AlN (aluminum nitride), Li_Al, 1 in every 36 substituted by r2SCAN meta-GGA → calculated widest DOS gap near the Fermi level EF 4.123 eV, calculated ε(lowest unoccupied) − ε(highest occupied) 0.000 eV; vs experiment: undoped AlN (P63mc): band gap 6.1 eV (direct)
Al2Ga4NP5 in P3m1 by HSE06 hybrid DFT → calculated widest DOS gap near the Fermi level EF 0.543 eV, calculated ε(lowest unoccupied) − ε(highest occupied) 0.543 eV
Ca4BiTe2I in I4/mmm, Sn substituting for Bi, 1 in 4 by r2SCAN meta-GGA (remark: doubtful: the run may have ended in a false, metastable or unconverged electronic or spin state) → calculated widest DOS gap near the Fermi level EF 0.789 eV, calculated ε(lowest unoccupied) − ε(highest occupied) 0.000 eV
alpha-V2O5 in Pmmn, Mn substituting for V, 25% Mn by HSE06 hybrid DFT (remark: doubtful: it relaxed to a cell whose proportions differ from the given one's by over 8%) → calculated widest DOS gap near the Fermi level EF 2.072 eV, calculated ε(lowest unoccupied) − ε(highest occupied) 2.072 eV, total spin magnetic moment of the cell 2 μ_B, maximum site-projected spin moment 2.016 μ_B; vs experiment: undoped V2O5 (Pmmn): band gap 2.24 eV (single crystal)